Simulation summary

rev-vdW-DF2 predicts that SiHI₂ adsorbed on Si-terminated tetragonal WSi₂(112) precovered with 9.6 CO per nm² (surface cell area 1.24 nm²) (remark: the surface itself rearranges; the layer rearranges into a lower form than its reference; an adsorbed state may be short-lived; the layer has a lower arrangement that the search missed; the search may have missed a lower arrangement of the layer; may include a further rebuilding of the surface; the layer is metastable) has a shortest Si-Si bond length at the adsorbate/surface interface of 2.40 Å, a longest I-Si bond length in the adsorbate of 2.51 Å and a Si-H bond length of the adsorbed species of 1.49 Å. rev-vdW-DF2 predicts that SiCl₃ adsorbed on silicon-terminated TaSi₂(101̄2) after deposition of 7.9 at./nm² of silicon (surface cell area 1.53 nm²) has a shortest Si-Si bond length at the adsorbate/surface interface of 2.35 Å and a longest Cl-Si bond length in the adsorbate of 2.07 Å.